Simulation summary

B–N bond cleavage in B(NH2)2–NHB(NH2)2 (cluster model of BN) by aqueous acid hydrolysis with H3O⁺ (3 further explicit waters, etchant at 1 mol/L, associative path) was studied in LC-ωPBE-D3(BJ)/SMD//B3LYP-D4 (remark: this method missed its lab check), where its relative free energy ΔG of the adduct INT3 at 25 °C with the separated reactants as reference equals -70.0 kJ/mol, its free energy of the adduct INT4 relative to the isolated reactants at 25 °C equals -31.2 kJ/mol, its G(fifth intermediate, adduct) − G(separated reactants) at 25 °C equals -51.0 kJ/mol, its TS6 Gibbs energy vs. free reactants (B-N bond rupture, 25 °C) equals -12.6 kJ/mol and its product-complex free energy at 25 °C, referenced to the free reactants equals -40.4 kJ/mol.
Within ωB97M-V/C-PCM//B3LYP-D4, the aqueous cleavage of the Ti-O bond of Ti(OH)3-OTi(OH)3 (a cluster model of TiO2) by H3PO4 (1 further explicit water, etchant at 1 mol/L, a path on which the metal first binds the new group) (remark: this method missed its lab check; includes the metal's uptake of water; the metal may hold too few waters; forms with a further bridge, which can be much lower, were left out) is found to have a G_rel of intermediate 3 (bond intact, new non-H2O ligand on metal, zero at separated reactants, 25 °C) of -16.8 kJ/mol and a product-complex free energy at 25 °C, referenced to the free reactants of 10.1 kJ/mol.
aqueous-phase acidic hydrolysis of the silicon–nitrogen bond by H3O⁺ in silicon nitride modeled as the SiF3-NHSi(OH)3 cluster (3 further explicit waters, etchant at 1 mol/L, associative path) was studied in PBE0-D3(BJ)/SMD//B3LYP-D4 (remark: this method missed its lab check), where its relative free energy ΔG of the adduct INT3 at 25 °C with the separated reactants as reference equals 6.1 kJ/mol, its free energy of the Si–N bond-breaking transition state TS4 relative to the isolated reactants at 25 °C equals 24.2 kJ/mol and its product-complex free energy at 25 °C, referenced to the free reactants equals -28.9 kJ/mol.
Within r2SCAN-D4/SMD//B3LYP-D4, Si–N bond cleavage in the silicon oxynitride cluster model Si(OSiH3)(NH2)2-NHSiH3 by H2F3⁻ in aqueous solution (3 further explicit waters, etchant at 1 mol/L, associative path) (remark: this method missed its lab check) is found to have a relative free energy ΔG of the adduct INT3 at 25 °C with the separated reactants as reference of -89.5 kJ/mol, a free energy of the adduct INT4 relative to the isolated reactants at 25 °C of -52.2 kJ/mol, a free energy of the fifth transition state (hydrogen transfer) with respect to the isolated reactants at 25 °C of -51.1 kJ/mol, a G(fifth intermediate, adduct) − G(separated reactants) at 25 °C of -47.8 kJ/mol, a TS6 Gibbs energy vs. free reactants (Si-N bond rupture, 25 °C) of -33.9 kJ/mol and a product-complex free energy at 25 °C, referenced to the free reactants of -108.1 kJ/mol.
the aqueous cleavage of the Si-O bond of Si(OH)F2-OSi(OH)3 (a cluster model of SiO2) by HO2⁻ (keeping its O-O bond) (3 further explicit waters, etchant at 1 mol/L, associative path) was studied in LC-ωPBE-D3(BJ)/SMD//B3LYP-D4 (remark: this method missed its lab check), where its relative free energy ΔG of the adduct INT3 at 25 °C with the separated reactants as reference equals 6.1 kJ/mol and its product-complex free energy at 25 °C, referenced to the free reactants equals -38.2 kJ/mol.
the aqueous cleavage of the Si-N bond of Si(NHSiH3)F2-NHSiH3 (a cluster model of silicon nitride) by H2F3⁻ (3 further explicit waters, etchant at 1 mol/L, associative path) was studied in PBE0-D3(BJ)/SMD//B3LYP-D4 (remark: this method missed its lab check), where its relative free energy ΔG of the adduct INT3 at 25 °C with the separated reactants as reference equals -17.4 kJ/mol, its free energy of the adduct INT4 relative to the isolated reactants at 25 °C equals -68.2 kJ/mol and its product-complex free energy at 25 °C, referenced to the free reactants equals -89.4 kJ/mol.
Within PBE0-D3(BJ)/SMD//B3LYP-D4, the aqueous cleavage of the Si-Si bond of Si(NH2)3-SiH3 (a cluster model of silicon-rich nitride) by HF2⁻ (3 further explicit waters, etchant at 1 mol/L, associative path) (remark: this method missed its lab check) is found to have a Gibbs free energy change ΔG from the free reactants to the 3rd intermediate (bond broken, central atom bearing a new group) at 25 °C of -27.8 kJ/mol, a relative Gibbs energy of TS4 (hydrogen transfer, 25 °C, separated reactants taken as zero) of -2.5 kJ/mol and a product-complex free energy at 25 °C, referenced to the free reactants of -106.2 kJ/mol.
Within ωB97M-V/C-PCM//B3LYP-D4, Si–O bond cleavage in SiF3-OSn(OH)3 (tin silicate cluster model) by OH⁻ in aqueous solution (3 further explicit waters, etchant at 1 mol/L, associative path) (remark: this method missed its lab check; includes the metal's uptake of water; the metal may hold too few waters; forms with a further bridge, which can be much lower, were left out) is found to have a relative free energy ΔG of the adduct INT3 at 25 °C with the separated reactants as reference of -122.6 kJ/mol, a free energy of the adduct INT4 relative to the isolated reactants at 25 °C of -118.5 kJ/mol, a ΔG(TS5, Si-O breaking) at 25 °C relative to separated reactants of -93.3 kJ/mol and a product-complex free energy at 25 °C, referenced to the free reactants of -112.0 kJ/mol.
aqueous-phase acidic hydrolysis of the silicon–nitrogen bond by H3O⁺ in silicon nitride modeled as the SiF3-NHSiH3 cluster (2 further explicit waters, etchant at 1 mol/L, associative path) was studied in ωB97M-V/C-PCM//B3LYP-D4 (remark: this method missed its lab check), where its relative free energy ΔG of the adduct INT3 at 25 °C with the separated reactants as reference equals -5.7 kJ/mol, its Gibbs free energy of TS4 (Si–O cleavage and H transfer) relative to the separated reactants at 25 °C equals 34.8 kJ/mol, its free energy of the adduct INT4 relative to the isolated reactants at 25 °C equals 16.7 kJ/mol, its Gibbs energy of the fifth transition state relative to the separated reactants (Si-N breaks and 2 H transfers, 25 °C) equals 29.0 kJ/mol and its product-complex free energy at 25 °C, referenced to the free reactants equals -50.5 kJ/mol.
Within PBE0-D3(BJ)/SMD//B3LYP-D4, Si–N bond cleavage in Si(OH)F2-NHSiH3 (a silicon nitride cluster model) by HF2⁻ with NH4⁺ in aqueous solution (3 further explicit waters, etchant at 1 mol/L, its parts already together, associative path) (remark: this method missed its lab check) is found to have a relative free energy ΔG of the adduct INT3 at 25 °C with the separated reactants as reference of -9.0 kJ/mol, a Gibbs free energy of TS4 (Si–N cleavage and H transfer) relative to the separated reactants at 25 °C of 8.5 kJ/mol and a product-complex free energy at 25 °C, referenced to the free reactants of -40.0 kJ/mol.
SiF3-OSiH3 + NH2OH(aq) (Si–O cleavage, attack via the etchant's O, SiO2 cluster model) (3 further explicit waters, etchant at 1 mol/L, associative path) was studied in r2SCAN-D4/SMD//B3LYP-D4 (remark: this method missed its lab check), where its relative free energy ΔG of the adduct INT3 at 25 °C with the separated reactants as reference equals -15.5 kJ/mol, its free energy of the adduct INT4 relative to the isolated reactants at 25 °C equals 5.1 kJ/mol, its G(fifth intermediate, adduct) − G(separated reactants) at 25 °C equals 4.5 kJ/mol, its TS6 Gibbs energy vs. free reactants (Si-O bond rupture, 25 °C) equals 13.4 kJ/mol and its product-complex free energy at 25 °C, referenced to the free reactants equals -14.0 kJ/mol.
the reaction SiF3-OTi(OH)3 + HF (aqueous Si–O cleavage, Ti silicate cluster model) (3 further explicit waters, etchant at 1 mol/L, associative path) was studied in r2SCAN-D4/SMD//B3LYP-D4 (remark: this method missed its lab check; includes the metal's uptake of water; the metal may hold too few waters; forms with a further bridge, which can be much lower, were left out), where its relative free energy ΔG of the adduct INT3 at 25 °C with the separated reactants as reference equals -12.6 kJ/mol, its free energy of the adduct INT4 relative to the isolated reactants at 25 °C equals 0.7 kJ/mol, its ΔG(TS5, Si-O breaking) at 25 °C relative to separated reactants equals 6.9 kJ/mol and its product-complex free energy at 25 °C, referenced to the free reactants equals -13.3 kJ/mol.